Simulation summary

Crystal	Space group	System	Functional	Remark	Result	measured
BaAgAu2In	No. 119	-	DFT (r2SCAN)	-	principal component of the electric field gradient at the gold site -19.6 ×10²¹ V/m²; η of the EFG at Au 0.57; magnitude of e²qQ/h at the Au site 259 MHz; max. NQR freq. (Au) 137 MHz	-
CrFe4Rh5	P4/mmm	-	r2SCAN + spin-orbit coupling	-	Cr orbital magnetic moment (spin quantization axis along c) 0.000 μ_B; m_orb(Cr) for M ∥ [110] 0.011 μ_B	-
KAuO2	No. 63	-	DFT (r2SCAN)	-	principal component of the electric field gradient at the gold site -12.1 ×10²¹ V/m²; η of the EFG at Au 0.54	-
Rh5Ir2Pt	No. 139	193Ir Mössbauer effect	DFT (r2SCAN)	-	quadrupolar splitting for Ir -0.14 mm/s; principal component of the electric field gradient at the iridium site -0.88 ×10²¹ V/m²; η of the EFG at Ir 0.00	-
EuSn2I6	No. 166	-	r2SCAN+U	-	Curie temp. 4.0 K; T_ord (mean field) 8.4 K; Curie-Weiss temperature θCW 8.4 K; magnon band width 0.93 meV	-
a-Ti0.8Hf0.2O1.22N0.52/silicon stack	-	-	DFT (r2SCAN)	a learned potential made the glass; this method failed its lab check	gate dielectric density 4.913 g/cm^3; ε∞ of the gate dielectric 6.006	-
Li3Fe2Cl8	C2/m	-	hybrid DFT (HSE06)	-	magnitude of the largest Fe magnetic moment within atomic spheres 4.09 μ_B; magnitude of the largest Cl magnetic moment within atomic spheres 0.16 μ_B	-
Sr5Sn2Bi	I4/mcm	-	DFT (r2SCAN)	-	Sn 5s orbital occupancy per atom 1.7; mean energy of the filled tin 5s states measured from the valence band edge -6.94 eV; Sn 5p orbital occupancy per atom 4.1; mean energy of the filled tin 5p states measured from the valence band edge -1.46 eV; Bi 6s orbital occupancy per atom 1.9; mean energy of the filled bismuth 6s states measured from the valence band edge -10.52 eV	-
antiperovskite Fe3PtN	-	neutral platinum vacancy defect, in the platinum-rich limit	DFT (r2SCAN)	ends as Fe on Pt's site beside a vacancy of Fe	E_f 1.7 eV	-
orthorhombic BaCu2S2	-	-	GW (G0W0@r2SCAN)	-	calculated band gap 2.2 eV	band gap 2.3 eV (α)
TiGeO4	No. 14	germanium self-interstitial, at the allowed chemical potentials that minimize its formation energy	r2SCAN with HSE06 band edges	further charges may be stable	E_form (EF at midgap) -1.66 eV	-
Cu3POSe3	No. 8	fluorine atom occupying an oxygen lattice site, at the allowed chemical potentials that minimize its formation energy	r2SCAN with HSE06 band edges	-	E_form (EF at midgap) 0.38 eV	-